Computed values

crystal, space group, method, remark, energy of mixing from BiPTe and BiPS in the Pnma structure [meV/atom]
Bi₂P₂STe, Pmn2₁, LDA, doubtful: it includes the strain energy of another functional's geometry, 18.60